[DFT (r2SCAN)] ThNd7B48 (Pm-3m, cubic) (remark: 4f moments left out): net moment = 0.00 μB/atom
[r²SCAN+U] MnBi2O4 (P4/ncc, tetragonal): net moment = 0.00 μB/atom
[DFT-PBEsol] MoTi2C2O (P63/mmc, hexagonal): net moment = 0.00 μB/atom
[r²SCAN+rVV10] SnCd4Mg3Te8 (R3m, rhombohedral): net moment = 0.00 μB/atom
[DFT (r2SCAN)] Ag2ZnO2 (P21/c): net moment = 0.00 μB/atom
[r²SCAN+rVV10] N3H12RbGe4Br12 (P1, triclinic): net moment = 0.00 μB/atom
[DFT (r2SCAN)] Mg2TaON2 (P-3m1): net moment = 0.00 μB/atom
[DFT (r2SCAN)] AlFeN2 (I-42d, tetragonal): net moment = 0.00 μB/atom
[r²SCAN+rVV10] YCo4Sn3Sb9 (Cm): net moment = 0.00 μB/atom
[DFT (r2SCAN)] SnPbZn12Nd4Ge4 (Pmm2, orthorhombic) (remark: 4f moments left out): net moment = 0.00 μB/atom
[DFT (r2SCAN)] zinc-blende magnesium oxide: net moment = 0.00 μB/atom
[r²SCAN+rVV10] ordered MgTe0.5S0.5 (P63/mmc, hexagonal): net moment = 0.00 μB/atom
[DFT (r2SCAN)] Bi3Y5O12 (I213, cubic): net moment = 0.00 μB/atom
[rev-vdW-DF2] Li3O2F (R-3m, rhombohedral): net moment = 0.00 μB/atom
[hybrid DFT (HSE06)] Ga2BeO4 (Pnma, orthorhombic): net moment = 0.00 μB/atom
[DFT (r2SCAN)] BiCu3La3Sb3 (R3m, rhombohedral): net moment = 0.00 μB/atom
[HSE06+D3] WCuTe2Cl (P3m1, trigonal): net moment = 0.00 μB/atom
[DFT (r2SCAN)] BeAl2SiO6 (P-1): net moment = 0.00 μB/atom
[r²SCAN+rVV10] Sc2NaS3 (P-3m1, trigonal): net moment = 0.00 μB/atom
[DFT (r2SCAN)] Cu7O8 (Immm): net moment = 0.09 μB/atom
[DFT (r2SCAN)] NbTi4Li3O12 (R3, rhombohedral): net moment = 0.00 μB/atom
[r²SCAN+rVV10] BiSbS3 (R3m, rhombohedral): net moment = 0.00 μB/atom
[DFT (r2SCAN)] Hf3Al8N12 (P31m, trigonal): net moment = 0.00 μB/atom
[r²SCAN+U] W3Sr5O14 (P21/c, monoclinic): net moment = 0.00 μB/atom
[DFT (r2SCAN)] Al8BeZn3O16 (P63mc, hexagonal): net moment = 0.00 μB/atom
[r²SCAN+U] MoHoSr2O6 (P21/c, monoclinic) (remark: 4f moments left out): net moment = 0.10 μB/atom
[DFT (r2SCAN)] NiMgPr2O6 (R-3, rhombohedral) (remark: 4f moments left out): net moment = 0.00 μB/atom
[HSE06+D3] In2TeS4 (I4/m, tetragonal): net moment = 0.00 μB/atom
[hybrid DFT (HSE06)] Y2Ge2O7 (C2/m): net moment = 0.00 μB/atom
[DFT (r2SCAN)] Zn2SiS2 (Cm, monoclinic): net moment = 0.00 μB/atom
[r²SCAN+rVV10] 3R-molybdenum diselenide: net moment = 0.00 μB/atom
[vdW-DF-cx] Nb2TiTe6 (R-3, rhombohedral): net moment = 0.00 μB/atom